Simulation summary

crystal	symmetry	case	functional	remark	mean electron mass [electron masses]
monoclinic ordered Ge1.5Si1.5N4	Cc	-	DFT-PBEsol	-	0.38
tetragonal CsRbOsO4	I-4	-	DFT (LDA)	-	2.72
monoclinic Ga2Al2PSbAs2	Pm	-	DFT-r2SCAN	-	0.16
orthorhombic BaSrLa2Cu2S6	Amm2	-	DFT-PBEsol	-	0.74
monoclinic Al2V2O7	C2/c	-	DFT-PBEsol	-	2.24
Ba3Mo2O9	R-3c	-	GAM	-	3.32
rhombohedral MgZn3Se3Te	R3m	-	HISS+SOC	-	0.16
MgBe2Zn2S5	R3m	-	DFT-HSE06	-	0.42
hexagonal RbZnP	P63/mmc	-	DFT-r2SCAN	doubtful	0.18
orthorhombic ScSCl	Pmmn	freestanding sheet, 1-layer	HSE06+D3	-	1.03
rhombohedral Mg5ZnS5Se	R3	-	DFT-r2SCAN	-	0.26
monoclinic Sr5N2S2	C2/m	-	TASK	-	0.43